compound, space group, system, functional, ionization potential [eV]
MgZn2N2, P-3m1, (0001) surface, r²SCAN+rVV10, 3.6
monoclinic LaY7O12, C2/c, (011)-oriented surface, DFT-r2SCAN, 5.5
thortveitite-type indium germanate, -, (110)-oriented surface, DFT-r2SCAN, 7.7
monoclinic La2OS2, P21/c, (011)-oriented surface, DFT-r2SCAN, 5.1